MAX-phase Ti2GaC, Br_C defect, 1 in every 8 substituted by DFT (r2SCAN) -> a-axis lattice constant 3.119 Å, lattice parameter c 13.38 Å, average of the 6 shortest interatomic distances from the doping site 2.365 Å, change in average atomic volume 3.477 %
tetragonal PuNi2Si2 [I4/mmm], La_Pu defect, 1 in every 8 substituted by DFT-PBEsol -> a-axis lattice constant 3.904 Å, lattice parameter c 9.654 Å, average of the 16 shortest interatomic distances from the doping site 3.086 Å, change in average atomic volume 1.223 %